DFT (PBE) predicts that a neutral silicon vacancy (next to 6 Ni and 2 Si) in Ni4GeSi3 in #6 (32 atoms per supercell) has a density of states N(E) averaged over approximately E_F ± 0.4 eV of 0.328 states/eV per atom.
r2SCAN meta-GGA gives a neutral germanium vacancy (site 1 of 2) in Ge2PbC3 in #156 (24 atoms per supercell) a density of states N(E) averaged over approximately E_F ± 0.4 eV of 0.131 states/eV per atom.
DFT-LDA predicts that Hf substituting for Ta in TaMo4 in I4/m (1 in 5) has a density of states N(E) averaged over approximately E_F ± 0.4 eV of 0.524 states/eV per atom.
DFT (PBE) gives a neutral native indium interstitial in Ti4InAlC2 in #187 (32 atoms per supercell) a density of states N(E) averaged over approximately E_F ± 0.4 eV of 0.385 states/eV per atom.
r²SCAN+rVV10 gives a neutral molybdenum vacancy (site 1 of 2) in Nb2Mo2Se5Te3 in #6 (24 atoms per supercell) (remark: doubtful: the average over energy may be far from the value at the Fermi level itself, and can even change the other way) a density of states N(E) averaged over approximately E_F ± 0.4 eV of 0.621 states/eV per atom.
r2SCAN meta-GGA predicts that Co2NiSi6 in #139 has a density of states N(E) averaged over approximately E_F ± 0.4 eV of 0.221 states/eV per atom.
DFT (PBEsol) gives tin on the silicon site (site 1 of 3) in Fe2GeSi in #187 (1 out of 9) a density of states N(E) averaged over approximately E_F ± 0.4 eV of 0.784 states/eV per atom, a spin polarisation near the Fermi level of -56.92 %, a total spin magnetic moment of the cell of 21.68 μ_B and a maximum local spin moment of 1.316 μ_B.
DFT (PBEsol) gives aluminum on the silicon site in NbSiC2 in #160 (1 out of 7) a density of states N(E) averaged over approximately E_F ± 0.4 eV of 0.376 states/eV per atom.
DFT (PBEsol) predicts that oxygen on the nitrogen site (next to 2 Hf and 4 Zr) in HfZrN2 in #12 (25% O substitution) has a density of states N(E) averaged over approximately E_F ± 0.4 eV of 0.336 states/eV per atom.
PBEsol+D3(BJ) predicts that Se3S in Im-3m has a density of states N(E) averaged over approximately E_F ± 0.4 eV of 0.476 states/eV per atom, a shear modulus (VRH average) of 13.14 GPa, a VRH Young's modulus of 37.63 GPa and a ν_VRH of 0.432.
optB88-vdW gives a neutral boron interstitial in TiMo2Si6 in #21 (36 atoms per supercell) a density of states N(E) averaged over approximately E_F ± 0.4 eV of 0.328 states/eV per atom.
RPBE gives cadmium on the magnesium site (next to 3 Ge and 9 Mg) in Mg5Ge in #155 (1 out of 20) (remark: doubtful) a density of states N(E) averaged over approximately E_F ± 0.4 eV of 0.441 states/eV per atom.
WC gives TaMoN2 in #194 a density of states N(E) averaged over approximately E_F ± 0.4 eV of 0.287 states/eV per atom.
rev-vdW-DF2 gives selenium on the iodine site (next to 4 Hf) in Hf2P3I3 in #6 (8.33% Se substitution) a density of states N(E) averaged over approximately E_F ± 0.4 eV of 0.240 states/eV per atom.
DFT (PBE) gives cadmium on the magnesium site in Mg2Al5 in #139 (1 out of 10) a density of states N(E) averaged over approximately E_F ± 0.4 eV of 0.361 states/eV per atom.
DFT (PBEsol) gives Ta2Nb2MoWP6 in #38 a density of states N(E) averaged over approximately E_F ± 0.4 eV of 0.338 states/eV per atom and an E_mix (ref. TaNbMoP3 and TaNbWP3, both Amm2) of -0.342 meV atom⁻¹.
DFT (PBEsol) gives HfNb2C3 in #71 a density of states N(E) averaged over approximately E_F ± 0.4 eV of 0.304 states/eV per atom, an ω_max(Γ) of the simulation cell of 642.5 cm-1, a Drude ħω_p (rms average over x, y and z) of 6.033 eV, a product of resistivity and electron mean free path, averaged over directions of 10.08 10⁻¹⁶ Ω m² and an E_mix (ref. HfC and NbC, both Fm-3m) of -13.59 meV atom⁻¹.
DFT (PBEsol) predicts that indium on the aluminum site (next to 2 Ag and 10 Al) in AgAl5 in #12 (1 out of 30) has a density of states N(E) averaged over approximately E_F ± 0.4 eV of 0.360 states/eV per atom.
r2SCAN meta-GGA gives arsenic on the silicon site (next to 2 Mo, 5 Si and 3 W) in W2MoSi6 in #12 (1 out of 30) a density of states N(E) averaged over approximately E_F ± 0.4 eV of 0.113 states/eV per atom.
PBE+D3(BJ) predicts that antimony on the bismuth site in anti-ThCr2Si2-type La2BiO2 (1 out of 5) has a density of states N(E) averaged over approximately E_F ± 0.4 eV of 0.162 states/eV per atom.
DFT (PBE) gives nickel on the copper site in CuAl4 in #139 (1 out of 5) a density of states N(E) averaged over approximately E_F ± 0.4 eV of 0.329 states/eV per atom.
PBE+D3(BJ) gives chlorine on the selenium site (site 7 of 7) in Pt5SSe7Te2 in #8 (7.14% Cl substitution) a density of states N(E) averaged over approximately E_F ± 0.4 eV of 0.310 states/eV per atom.
DFT (PBE) gives AgO in #131 (remark: doubtful: the average over energy may be far from the value at the Fermi level itself, and can even change the other way) a density of states N(E) averaged over approximately E_F ± 0.4 eV of 0.505 states/eV per atom.
DFT (PBEsol) predicts that a neutral B interstitial in Pt in Fm-3m (27-atom cell) (remark: doubtful) has a density of states N(E) averaged over approximately E_F ± 0.4 eV of 1.350 states/eV per atom.